Crystal & Symmetry & Theory & Remark & Nitrogen adsorption energy minus oxygen adsorption energy with the r2SCAN meta-GGA functional [eV] \\
\hline
NiGe2 & Cmce & r2SCAN & +0.69 eV and +0.23 eV on other faces & 0.585 \\